DFT results

crystal	symmetry	case	method	result
W7Mo	R-3m	Nb substituting for Mo, 1 in 4	vdW-DF3-opt1	density of states N(E) averaged over approximately EF ± 0.4 eV 0.538 states/eV per atom
La2Os4Ga3CuC2	I4mm	-	DFT-PBEsol	density of states N(E) averaged over approximately EF ± 0.4 eV 0.348 states/eV per atom; VRH shear modulus G 115.1 GPa; E_VRH 286.9 GPa; ω_max(Γ) of the simulation cell 783.4 cm⁻¹; Poisson's ratio from the Hill-averaged bulk and shear moduli 0.246; longitudinal acoustic velocity (polycrystalline average) 5.378 km/s